- (110) slab in vacuum with 4 cation layers cleaved from bulk α-PbO2-type GeO2 (space group Pbcn), reference cell for hkl: 4.3 × 5.3 × 4.8 Å, adsorbate loading per face: 3 H2O per 33 Å²: r2SCAN+rVV10 (remark: not checked against measurements) mean bond length of O bound to 3 cations (at the surface) 1.89 Å, mean Bader charge of O bound to 3 cations (at the surface) -1.30 e, mean bond length of OH bound to 1 cation (at the surface) 1.83 Å, mean Bader charge of OH bound to 1 cation (at the surface) -0.63 e, mean bond length of OH bound to 2 cations (at the surface) 1.91 Å, mean Bader charge of OH bound to 2 cations (at the surface) -0.63 e
- atomic N adsorbed on Ge(111), with one Cl on each top Ge atom, coverage 0.80 per nm²: RPBE-D3//r2SCAN+rVV10 (remark: not checked against measurements; a bond of the surface opens) adsorption energy (negative if bound) -2.80 eV, adsorption energy (against half a free N2 molecule) 2.25 eV
- a-In–Ga–Zn–O with cation ratio In:Ga:Zn = 3:2:1, O atom (bonded to 2 In, 1 Ga and 1 Zn; 2.65 Å from the defect) at interstitial H (charge -1; as H on metal; nearest metals In at 1.9 Å, In at 2.2 Å, In at 2.7 Å, In at 2.8 Å and Ga at 2.9 Å): HSE06 on r2SCAN geometries (remark: such values missed their lab check; a learned potential made the glass; usually not the lowest form at this charge; the sign means little, as η is near 1) quadrupole coupling C_Q of ¹⁷O -1.44 MHz
- V_S–Te_S vacancy–substitution complex, coplanar, in isolated monolayer 2H-WS2: rev-vdW-DF2 (remark: a lower bound, as the guest's own compounds aren't counted; not checked against measurements) formation energy when neutral (W-rich, with Te from solid Te) 1.74 eV, formation energy when neutral (S-rich, with Te from solid Te) 4.23 eV
- a shorted capacitor of wurtzite Zn0.67Mg0.33O (0001) between C-ended TiC(111) electrodes, 8 cation planes thick, ordered alloy with zigzag chains of the rarer cation, rock-salt TiC strained to fit the film, single domain: r2SCAN+rVV10 (remark: the same calculation in HSE06 missed its lab check; the electrode is strained by up to 6.1%; an electrode reconstructed; an interface reacted) electron barrier (interface that the polarization points away from) 1.49 eV, electron barrier (interface that the polarization points toward) 0.32 eV, hole barrier (interface that the polarization points away from) 0.68 eV, hole barrier (interface that the polarization points toward) 1.86 eV
- gas-phase dissociative ionization e⁻ + AlCl2(SMe) → AlCl2 + SMe⁺ (rearranged) + 2 e⁻: CCSD(T)//ωB97X-D3(BJ) (remark: not checked against measurements) thermochemical threshold energy at 0 K 11.69 eV
- Se vacancy (V_Se) close to the interface between amorphous Al2O3 and the underlying monolayer WSe2, 1.6 Å into monolayer WSe2 from interface 1, site bonded to 3 W: TASK (remark: one site in one model; includes a wider rearrangement of the stack; the same calculation in HSE06 missed its lab check) transition level above valence band of monolayer WSe2 (0/-1) 1.22 eV
- fluorinated monoclinic ZrO2(-111) surface at a F coverage of 18.0 nm⁻², reaction Zr(OH)* + F* + H2O(g) → Zr(OH)2* + HF(g) at a top Zr atom (originally bonded to 6 F; already out on the surface, 6.4 Å from its lattice site), for a reconstructed variant of the surface, lateral cell area 1.33 nm²: RPBE//r2SCAN+rVV10 (remark: not checked against measurements; a state may be metastable; includes a rearrangement of the surface; the surface has many rebuilt forms, and lower ones may exist; the surface is metastable, as it has a lower form) reaction energy of the ligand's uptake 0.15 eV
- CH3CH2I(ads) → CH2CH2I(ads) + H(ads) on acetylacetonate-covered Ru(0001) (2.5 ligands/nm²), 1.59 nm² cell, acac: acetylacetonate: RPBE//rev-vdW-DF2 (remark: an adsorbed state may be short-lived; the barrier may be too high, as the path starts above the reactants' lowest state) reverse activation barrier from the separately adsorbed products 1.05 eV
- Al diffusion along the Σ3 (112)[1-10] symmetric tilt grain boundary in fcc Ir: DFT-PBEsol (remark: the same calculation in r2SCAN missed its lab check) segregation energy from its most stable site in bulk Ir (negative if bound) -0.09 eV
- a single Ni adatom on hydroxylated monoclinic HfO2(-111), with 2.3 terminal OH and 2.3 bridging OH per nm², unreacted with the surface: r2SCAN+rVV10 (remark: this method missed its lab check) binding energy against the free atom (positive if bound) 2.76 eV
- HCl-covered hexagonal La2O3(0001) (3.3 HCl per nm², starting from the bare surface), simulation cell with a 1.20 nm² cross-section parallel to the surface: r2SCAN+rVV10 (remark: a rebuilt layer, which a real surface needn't reach) number of broken back bonds in the cell 10
- interfacial B in the Cu(111)/TaN(111) coincidence cell (rocksalt TaN terminated by Ta), solute on the most compressed Cu site, one per 0.72 nm², 13:9 cell match, 13.9° rotation, TaN strain -2.3% and -2.3%: DFT-r2SCAN (remark: not checked against measurements; an idealized interface, with no sites tried inside the TaN; the partner has distorted) segregation energy from an interstitial site in bulk Cu (negative if bound) -1.81 eV
- reaction Ru(Me-amd)2(CO)2* → Ru(Me-amd)(CO)2* + Me-amd* on Al-terminated RuAl(100) precovered with 1.9 Me-amd per nm², 1.61 nm² cell, Me-amd: N,N'-dimethylacetamidinate: harmonic transition-state theory on rev-vdW-DF2 (remark: this method missed its lab check on clean surfaces' barriers; DFT didn't follow the whole path; may be too fast, as any rise to the separated fragments isn't counted) log10 of the forward rate constant in s⁻¹ (200 °C) 5.9, log10 of the forward rate constant in s⁻¹ (300 °C) 7.1, log10 of the forward rate constant in s⁻¹ (400 °C) 7.9
- cubic ZnS (F-43m) with Cl on 6.25% of the S sites (1.6×10²¹ cm⁻³), periodic array of neutral dopants, at the undoped r2SCAN lattice, no spin-orbit coupling: LAK on r2SCAN geometries (remark: not checked against measurements) shift of the valence band edge on doping (aligned at the host's cores) -0.111 eV, spectral weight kept by the valence band edge 94 %, share of the valence band edge on Cl 1.3 %, shift of the conduction band edge on doping (aligned at the host's cores) -0.153 eV, spectral weight kept by the conduction band edge 98 %, share of the conduction band edge on Cl 3.1 %
- the second intermediate in the aqueous cleavage of the Zr-O bond of Zr(OSiH3)2(OH)-OSiH3 (a cluster model of a silicate of Zr) by HF with H3O⁺, 3 further explicit waters, etchant at 1 mol/L, its parts already together, a path on which the metal first binds the new group; at this point: with the bond whole and a new group other than water on the metal: ωB97M-V/SMD//B3LYP-D4 Zr-O Wiberg bond order (bond to the leaving group) 0.86, intrinsic atomic orbital charge on the central Zr 1.79 e, intrinsic atomic orbital charge on the leaving O -0.92 e, Zr-F Wiberg bond order (new bond) 0.71